VS2 (P31m, trigonal) by r2SCAN+rVV10 (remark: the magnetic order is undecided) → largest atomic moment 0.99 μB, magnetisation 0.22 T, lead of parallel spins over the best other order 3 meV per magnetic atom
Ba2BiGaO6 (Fm-3m, cubic), (311)-oriented surface by r2SCAN+rVV10 → work function 4.17 eV